{"formula": "tetragonal P42/nmc ZrO2 with Ba substituting 6.25% of the cation sites and charge-compensating vacancies on 3.12% of the O sites", "case": "clamped to the polar phase's (111) plane at -2% biaxial strain, in its own lowest orientation, one quasi-random Zr30Ba2O62 cell", "xc": "r2SCAN", "remark": "not checked against measurements; the tetragonal cell is distorted, and is tetragonal only on average", "ε_∞ (mean)": 4.95}
{"formula": "Hf0.5Zr0.5O2 in the tetragonal P42/nmc phase with 3.12% aluminum and 3.12% tantalum substitution on the cation sublattice", "case": "stress-free, one quasi-random Hf15Zr15AlTaO64 cell", "xc": "r2SCAN+rVV10", "remark": "not checked against measurements; the cell is held, and may deform if free", "ε_∞ (mean)": 4.90}
{"formula": "monoclinic (P21/c) Hf0.5Zr0.5O2 with Sc on 12.5% of the cation sites and Ta on 12.5% of the cation sites", "case": "stress-free, one quasi-random Hf12Zr12Sc4Ta4O64 cell", "xc": "r2SCAN+rVV10", "remark": "not checked against measurements", "ε_∞ (mean)": 4.82}
{"formula": "P42/nmc-phase Hf0.5Zr0.5O2 with 12.5% Al and 6.25% Ge cation substitution, compensated by vacancies on 3.12% of the O sites", "case": "stress-free, one quasi-random Hf13Zr13Al4Ge2O62 cell", "xc": "r2SCAN", "remark": "not checked against measurements; the tetragonal cell is distorted, and is tetragonal only on average", "ε_∞ (mean)": 4.58}
{"formula": "tetragonal P42/nmc ZrO2 with Sr substituting 3.12% of the cation sites and charge-compensating vacancies on 1.56% of the O sites", "case": "clamped to the polar phase's (001) plane at -3% biaxial strain, in its own lowest orientation, one quasi-random Zr31SrO63 cell", "xc": "LDA", "remark": "not checked against measurements", "ε_∞ (mean)": 5.52}
{"formula": "polar o-HfO2 co-doped on the cation sublattice with Y (6.25%) and Ta (6.25%)", "case": "stress-free, one quasi-random Hf28Y2Ta2O64 cell", "xc": "HSE06", "remark": "not checked against measurements", "ε_∞ (mean)": 4.44}
{"formula": "tetragonal (P42/nmc) HfO2 with uncompensated vacancies on 3.12% of the O sites", "case": "clamped to the polar phase's (001) plane at -2% biaxial strain, in its own lowest orientation, Hf32O62 cell", "xc": "LDA", "remark": "not checked against measurements", "ε_∞ (mean)": 5.68}
{"formula": "lanthanum- and fluorine-doped tetragonal ZrO2 (space group P42/nmc) with La on 3.12% of the cation sites and F on 1.56% of the anion sites", "case": "stress-free, one quasi-random Zr31LaO63F cell", "xc": "LDA", "remark": "not checked against measurements", "ε_∞ (mean)": 5.54}
{"formula": "monoclinic Hf0.5Zr0.5O2 (P21/c) alloyed with Lu and Ta at 12.5% and 12.5% of the metal sites, respectively", "case": "stress-free, one quasi-random Hf12Zr12Lu4Ta4O64 cell", "xc": "r2SCAN+rVV10", "remark": "not checked against measurements", "ε_∞ (mean)": 4.78}
{"formula": "Y–Si co-doped polar o-phase HfO2 (Pca2_1) with Y on 12.5% and Si on 6.25% of cation sites, compensated by vacancies on 3.12% of O sites", "case": "stress-free, one quasi-random Hf26Y4Si2O62 cell", "xc": "HSE06", "remark": "not checked against measurements; the polar phase is strongly distorted", "ε_∞ (mean)": 4.14}
{"formula": "monoclinic (P21/c) HfO2 with Gd on 12.5% of the cation sites and Nb on 12.5% of the cation sites", "case": "stress-free, one quasi-random Hf24Gd4Nb4O64 cell", "xc": "HSE06", "remark": "not checked against measurements", "ε_∞ (mean)": 4.40}
{"formula": "P42/nmc-phase ZrO2 with 12.5% La and 6.25% Ti cation substitution, compensated by vacancies on 3.12% of the O sites", "case": "stress-free, one quasi-random Zr26La4Ti2O62 cell", "xc": "PBEsol", "remark": "not checked against measurements; the tetragonal cell is distorted, and is tetragonal only on average", "ε_∞ (mean)": 5.51}